Simulation summary

compound, space group, case, theory, remark, result
ZrTaSn2Se8, P2/m, "neutral Sn vacancy, 36-atom cell", r2SCAN+D3(BJ), "doubtful: the cell, or its vacuum, may be too small for this result", mean radial displacement of the defect's first coordination shell (positive outward) 0.017 Å; maximum host-atom displacement 0.718 Å
MgZn7S7Te, "P1, No. 1", "V_S (q = 0) (site 6 of 7), supercell size: 32 atoms", HSE06 hybrid DFT, -, mean radial displacement of the defect's first coordination shell (positive outward) -0.180 Å; maximum host-atom displacement 0.647 Å
Ti10Ga3As3, "P-62m, No. 189", "Ga_Ti (q = 0) (next to 3 As, 3 Ga and 2 Ti), supercell size: 48 atoms", r2SCAN meta-GGA, -, mean radial displacement of the defect's first coordination shell (positive outward) 0.033 Å; maximum host-atom displacement 0.103 Å
Cu7BiO12, "Im-3, No. 204", "V_Cu (q = 0) (4-fold site), supercell size: 40 atoms", r2SCAN meta-GGA, -, mean radial displacement of the defect's first coordination shell (positive outward) 0.137 Å; maximum host-atom displacement 0.198 Å
Mo3Rh5, "Amm2, No. 38", "V_Rh (q = 0) (site 1 of 3), supercell size: 32 atoms", r2SCAN meta-GGA, -, mean radial displacement of the defect's first coordination shell (positive outward) -0.019 Å; maximum host-atom displacement 0.065 Å
LiBaAlF6, "P312, No. 149", "V_F (q = 0), supercell size: 27 atoms", r2SCAN meta-GGA, -, mean radial displacement of the defect's first coordination shell (positive outward) 0.070 Å; maximum host-atom displacement 0.140 Å
Ca3Zn, "Cmcm, No. 63", "V_Ca (q = 0) (6-fold site), supercell size: 24 atoms", r2SCAN meta-GGA, -, mean radial displacement of the defect's first coordination shell (positive outward) -0.087 Å; maximum host-atom displacement 0.146 Å
Nb13W3, "Amm2, No. 38", "V_Nb (q = 0) (site 6 of 7), supercell size: 32 atoms", r2SCAN meta-GGA, -, mean radial displacement of the defect's first coordination shell (positive outward) -0.104 Å; maximum host-atom displacement 0.136 Å
Mn3Co4Al, "I4/mmm, No. 139", "Co_Al (q = 0), supercell size: 32 atoms", r2SCAN meta-GGA, -, mean radial displacement of the defect's first coordination shell (positive outward) -0.058 Å; maximum host-atom displacement 0.058 Å
BeCd3Zn2Te6, "P1, No. 1", "Cd_Te (q = 0) (site 4 of 6), supercell size: 24 atoms", DFT (PBEsol), -, mean radial displacement of the defect's first coordination shell (positive outward) -0.034 Å; maximum host-atom displacement 0.354 Å
Zr4CO, "Pnc2, No. 30", "V_O (q = 0), supercell size: 24 atoms", r2SCAN meta-GGA, -, mean radial displacement of the defect's first coordination shell (positive outward) 0.052 Å; maximum host-atom displacement 0.079 Å
Zr3Ti3Au2, Pmm2, "neutral Zr vacancy (site 2 of 2), 32-atom cell", r2SCAN meta-GGA, -, mean radial displacement of the defect's first coordination shell (positive outward) -0.105 Å; maximum host-atom displacement 1.277 Å
V2Pd9Bi, "P4/mmm, No. 123", "v_Pd (q = 0) (site 3 of 4), supercell size: 24 atoms", DFT (PBEsol), -, mean radial displacement of the defect's first coordination shell (positive outward) -0.074 Å; maximum host-atom displacement 0.126 Å
ScTiN, "Pnma, No. 62", "V_N (q = 0), supercell size: 24 atoms", r2SCAN meta-GGA, -, mean radial displacement of the defect's first coordination shell (positive outward) 0.064 Å; maximum host-atom displacement 0.314 Å
HfGe3Si2N8, "C2/m, No. 12", "Si_Ge (q = 0) (6-fold site), supercell size: 28 atoms", r2SCAN meta-GGA, -, mean radial displacement of the defect's first coordination shell (positive outward) -0.070 Å; maximum host-atom displacement 0.077 Å
Sn4S3Se4Te, "Pm, No. 6", "S_Se (q = 0) (site 2 of 4), supercell size: 24 atoms", r2SCAN+D3(BJ), -, mean radial displacement of the defect's first coordination shell (positive outward) -0.020 Å; maximum host-atom displacement 0.034 Å
HfZrSbAs, "P-6m2, No. 187", "V_As (q = 0), supercell size: 32 atoms", r2SCAN meta-GGA, -, mean radial displacement of the defect's first coordination shell (positive outward) -0.063 Å; maximum host-atom displacement 0.123 Å
Y4ScS5, I4/mmm, "neutral S vacancy (next to 1 Sc and 5 Y), 50-atom cell", r2SCAN meta-GGA, -, mean radial displacement of the defect's first coordination shell (positive outward) 0.001 Å; maximum host-atom displacement 0.067 Å
Rh7Ga, Fm-3m, "neutral Ga vacancy, 32-atom cell", r2SCAN meta-GGA, -, mean radial displacement of the defect's first coordination shell (positive outward) -0.031 Å; maximum host-atom displacement 0.031 Å
MgY2N, P63/mmc, "neutral Mg vacancy, 32-atom cell", r2SCAN meta-GGA, -, mean radial displacement of the defect's first coordination shell (positive outward) -0.009 Å; maximum host-atom displacement 0.085 Å
Ga4AlP2As3, "P1, No. 1", "V_P (q = 0) (next to 4 Ga), supercell size: 30 atoms", r2SCAN meta-GGA, -, mean radial displacement of the defect's first coordination shell (positive outward) -0.185 Å; maximum host-atom displacement 0.755 Å
MoIr6Rh, "P-6m2, No. 187", "V_Ir (q = 0) (site 1 of 2), supercell size: 24 atoms", r2SCAN meta-GGA, -, mean radial displacement of the defect's first coordination shell (positive outward) -0.032 Å; maximum host-atom displacement 0.081 Å
Mg14Ge5O24, Pbam, "neutral O vacancy (site 3 of 9), 86-atom cell", r2SCAN meta-GGA, doubtful: the result may have an error that comes from the set-up or the analysis, mean radial displacement of the defect's first coordination shell (positive outward) -0.192 Å
Au4In4Sn3Sb, "P1, No. 1", "V_In (q = 0) (next to 4 Au, 3 In and 3 Sn), supercell size: 36 atoms", r2SCAN meta-GGA, -, mean radial displacement of the defect's first coordination shell (positive outward) -0.072 Å; maximum host-atom displacement 0.287 Å